Formula; Symmetry; System; Functional; Remark; Result; lab value
As2Se3; #164; -; r2SCAN+D3(BJ); without LO-TO splitting; highest zone-center phonon frequency 262 cm⁻¹; -
LaInGaSn; #47; -; PET-OMAD-S (machine-learned potential); -; volume 24.4 Å³ per atom; -
MgZnO2; #123; under 10 GPa; r2SCAN; -; calculated band gap 2.58 eV; Mg0.5Zn0.5O (alloy): band gap 4.5 eV (film, metastable solid solution)
Zn3S2Se; R3m; +1.5% biaxial strain in the (0001) plane; PBEsol+U; -; "energy relative to the unstrained cell 3.693 meV/atom; mean in-plane stress, positive in tension 2.136 GPa"; -
Lu4NO3; #221; -; HSE06; -; formation energy -2.51 eV per atom; -
Zr3N4; #166; (0001) in-plane biaxial strain of -0.8%; r2SCAN; without LO-TO splitting; highest zone-center phonon frequency 698 cm⁻¹; -
LaMnSbO6; P312; -2% biaxial strain in the (10-10) plane; PBEsol; -; "largest spin moment on one atom 2.492 μB; energy relative to the unstrained cell 7.279 meV/atom; mean in-plane stress, positive in tension -4.474 GPa"; -
LaYV2O8; I-4m2; -; r2SCAN; -; volume 14.3 Å³ per atom; -
A15 V3Pd; Pm-3n; -; r2SCAN; -; bulk modulus 213 GPa; -
TiVS3Se; #8; -; optB86b-vdW; doubtful: it includes the strain energy of another functional's geometry; formation energy -1.16 eV per atom; -
MgHg2WN4; #121; -; SOGGA; -; calculated smallest direct gap 1.117 eV; -
CaZr2SO8; #65; -; MACE-MPA-0 (machine-learned potential); -; lowest optical phonon at the zone centre (negative if imaginary) 81.12 cm⁻¹; -
CsK2Au3; #123; -; r2SCAN; -; lowest optical phonon at the zone centre (negative if imaginary) 26.00 cm⁻¹; -
Hf2Zr4TiVN4; #44; -; r2SCAN; -; mean distance from V to its 3 nearest neighbours 2.053 Å; -
Ba2AgAuAs2; #187; -; OFR2; -; volume 26.7 Å³ per atom; -
ZnSiPSb; #9; -; PBEsol+D3(BJ); -; hole mass (harmonic mean over directions) 0.174 m_e; -